First-principles data

* GaN with 20% AlN, doped with 10^15.8 cm⁻³ Mg, grown at 1250 °C with anion share 0.9: r2SCAN acceptor ionisation energy 0.236 eV
* Li2CaO2 (Pnma): DFT-r2SCAN average volume per atom 9.9 Å³ per atom
* Ru: the Ru(0001) surface with 1 F and 2 H added, structure a7214e: PBEsol energy relative to the starting structure -3.73 eV
* L10 NiMn (P4/mmm, #123), (110) facet: DFT-PBE vacuum work function 4.32 eV
* germanium in the (001) face of silicon at +2 percent strain with the hydrogen chemical potential set to Δμ = −0.115 eV: DFT-r2SCAN surface energy γ 0.404 J m⁻², surface-clearing potential -1.07 eV, chemical-potential margin to the nearest phase boundary 0.077 eV
* IrThGe<sub>3</sub> (I4mm, #107): DFT-r2SCAN volumetric mass density 10.91 g/cc, formation energy ΔE<sub>cp</sub> relative to the most competing phases 48 meV per atom, atomisation energy per atom 5.59 eV/atom, DOS at E<sub>F</sub> 0.32 per eV per atom
* MoWC<sub>2</sub> (P-6m2, #187), (10-10) facet: RPBE activation barrier E<sub>a</sub> for dissociating gaseous N<sub>2</sub> on the surface, calculated with the RPBE functional 0.13 eV, RPBE activation energy for N<sub>2</sub>* dissociation 1.04 eV, DFT-RPBE transition state energy for dissociative chemisorption of N<sub>2</sub> 0.06 eV, adsorption energy of intact N<sub>2</sub> (RPBE) -0.98 eV, RPBE energy of N<sub>2</sub> fragments coadsorbed on neighboring sites -0.64 eV
* H/Si<sub>3</sub>Ge<sub>2</sub>/H slab (ε = +1%, electron sheet density n<sub>s</sub> = 6×10¹² cm⁻²): DFT-r2SCAN ΔE<sub>g</sub> (Stark) -179 meV
* HfO2: polar orthorhombic HfO2 with 1 C and 1 Zr added, and 1 Hf and 2 O removed, in charge state +2, structure 678daa: PBEsol energy relative to the starting structure 0.11 eV
* Al<sub>3</sub>PtTi (I4/mmm, #139): DFT-r2SCAN average volume per atom 16.8 Å³ per atom
* NbFeBa<sub>2</sub>O<sub>6</sub> (Fm-3m, #225): DFT-r2SCAN theoretical E<sub>g</sub> (direct) 1.82 eV
* BaPH (P21/m): r2SCAN+rVV10 volumetric mass density 3.83 g/cc, formation energy ΔE<sub>cp</sub> relative to the most competing phases -63 meV per atom, atomisation energy per atom 3.62 eV/atom
* PtLi<sub>2</sub>Si<sub>3</sub> (P-6m2, #187): DFT-r2SCAN average volume per atom 14.8 Å³ per atom
* Co<sub>4</sub>SiP (Pmn2<sub>1</sub>, #31): DFT-r2SCAN volumetric mass density 7.57 g/cc, formation energy ΔE<sub>cp</sub> relative to the most competing phases 52 meV per atom, atomisation energy per atom 4.83 eV/atom, DOS at E<sub>F</sub> 0.24 per eV per atom
* Ni<sub>2</sub>SmCa<sub>2</sub> (C2/m, #12), (001) facet: PET-MAD MLIP molecular adsorption energy of N<sub>2</sub> (MLIP-relaxed structures) -1.77 eV
* CoSr<sub>2</sub>O<sub>4</sub> (I4/mmm, #139): DFT-r2SCAN volumetric mass density 5.54 g/cc, formation energy ΔE<sub>cp</sub> relative to the most competing phases 18 meV per atom, atomisation energy per atom 5.11 eV/atom, DOS at E<sub>F</sub> 0.29 per eV per atom